DFT results

aqueous conversion of [Al(C3H7NO2)(OH)(H2O)4]²⁺ (octahedral, singlet, ligand bound by 1 carboxyl O, protonated at amine N) to [Al(C3H6NO2)(H2O)4]²⁺ (octahedral, singlet, ligand bound by 1 amine N and 1 carboxyl O), balanced by liquid water; ligand, in any protonation state: L-alaninate / LC-ωPBE-D3(BJ)/SMD//B3LYP-D4 with no outer waters (remark: not checked against measurements) / standard free energy change ΔG° at 25 °C: -8.7 kJ mol⁻¹
the aqueous conversion of [NbO(OH)3(H2O)2] (distorted octahedral, singlet) to [NbO(OH)3] (tetrahedral, singlet), balanced by liquid water / LC-ωPBE-D3(BJ)/SMD//B3LYP-D4 with no outer waters (remark: not checked against measurements) / standard free energy change ΔG° at 25 °C: -9.0 kJ mol⁻¹
aqueous conversion of [Zn(NO3)(OH)(H2O)3] (square pyramidal, singlet, ligand bound by 1 O) to [Zn(NO3)(OH)(H2O)4] (octahedral, singlet, ligand bound by 1 O), balanced by liquid water; ligand, in any protonation state: nitrate / ωB97M-V/SMD//B3LYP-D4 with 12 explicit outer waters and a learned potential's vibrations (remark: not checked against measurements; unsure by about 10 kJ/mol) / standard free energy change ΔG° at 25 °C: 15.0 kJ mol⁻¹
aqueous conversion of [Ge(C6H5O7)(OH)2(H2O)]⁻ (octahedral, singlet, ligand bound by 1 alcohol O and 2 carboxyl O, protonated at carboxyl O) to [Ge(C6H5O7)(OH)2]⁻ (square pyramidal, singlet, ligand bound by 1 alcohol O and 2 carboxyl O, protonated at carboxyl O), balanced by liquid water; ligand, in any protonation state: citrate / LC-ωPBE-D3(BJ)/SMD//B3LYP-D4 with no outer waters (remark: not checked against measurements) / standard free energy change ΔG° at 25 °C: 5.6 kJ mol⁻¹